Simulation summary

Na3AuS2 in R-3c
functional: r²SCAN
specific heat c_v at 298 K: 0.426 kJ/(kg K)

Sr2MnSi2O7 in P-421m
functional: r2SCAN+U and HSE06
max. polar LO freq.: 1068 cm-1